r²SCAN gives an As-on-O substitution in monoclinic gallium sesquioxide (most stable configuration of each charge state) (remark: not checked against measurements) a relaxation volume (charge +1, Fermi level at the valence band top) of 17.5 Å³, a relaxation volume (charge +1, Fermi level at the conduction band bottom) of 24.8 Å³, a slope of the formation energy with tensile biaxial strain in the (001) plane (charge +1, Fermi level at the valence band top) of -414 meV/% and a slope of the formation energy with tensile strain under uniaxial stress along [100] (charge +1, Fermi level at the valence band top) of -120 meV/%. DD-r²SCAN predicts that Cd on Ga's site in wurtzite GaN [P63mc] (in its lowest form at each charge) (remark: not checked against measurements) has a relaxation volume (charge 0) of 8.7 Å³, a slope of the formation energy with tensile biaxial strain in the (001) plane (charge 0) of -151 meV/%, a slope of the formation energy with tensile strain under uniaxial stress along [100] (charge 0, minimum over orientations) of -79 meV/% and a slope of the formation energy with tensile strain under uniaxial stress along [100] (charge 0, maximum over orientations) of -37 meV/%.